First-principles data

According to optB88-vdW//r2SCAN+rVV10, the reaction [C2F3O2]* + Hf(NMe2)4 → NMe2* + [C2F3O2]Hf(NMe2)3 (Hf(NMe2)4 = tetrakis(dimethylamido)hafnium) at a full inhibitor layer of CF3COOH (bound by CF3COOH + OH* → C2O2F3* + H2O; 3.4 per nm²) on amorphous SiO$_{2}$ film surface with an areal OH density of 4.1/nm² (A = 1.45 nm² per cell) (remark: not checked against measurements; a higher saddle may lie on the way; from a constrained structure, not a true saddle; one patch of a glass that a learned potential made; the slab has a lower form) has a saddle-point energy relative to the isolated reactants of -0.82 eV.